Calculated properties

Q: What does r2SCAN meta-GGA give for hexagonal Mg2Fe3Ge (P63/mmc)?
A: The worst-axis resistivity scaling figure of merit ρ_0 × λ is 54.2 ×10⁻¹⁶ Ω m².

Q: What does r2SCAN meta-GGA give for Ca7Pd2Au2 (Imm2)?
A: The worst-axis resistivity scaling figure of merit ρ_0 × λ is 28.5 ×10⁻¹⁶ Ω m².

Task: estimate the r2SCAN meta-GGA result for tetragonal EuNi2P2 (I4/mmm).
Answer: worst-axis resistivity scaling figure of merit ρ_0 × λ 16.7 ×10⁻¹⁶ Ω m²

Task: estimate the r2SCAN meta-GGA result for V2IrC (R3m).
Answer: worst-axis resistivity scaling figure of merit ρ_0 × λ 22.4 ×10⁻¹⁶ Ω m²

Q: What does r2SCAN meta-GGA give for hexagonal TbAuSn (P63mc)?
A: The worst-axis resistivity scaling figure of merit ρ_0 × λ is 177 ×10⁻¹⁶ Ω m².

Task: estimate the r2SCAN meta-GGA result for HfV2Al4 (I4/mmm).
Answer: worst-axis resistivity scaling figure of merit ρ_0 × λ 88.4 ×10⁻¹⁶ Ω m²

Task: estimate the r2SCAN meta-GGA result for tetragonal Mg2Cu (I4/mcm).
Answer: worst-axis resistivity scaling figure of merit ρ_0 × λ 11.4 ×10⁻¹⁶ Ω m²

Task: estimate the r2SCAN meta-GGA result for rhombohedral Sc4Pd2AuIn (R-3m).
Answer: worst-axis resistivity scaling figure of merit ρ_0 × λ 14.6 ×10⁻¹⁶ Ω m²